Calculated properties

With DFT-LDA, we obtain for Ti2BiSb3 (Fmm2) a calculated band gap of 0.00 eV.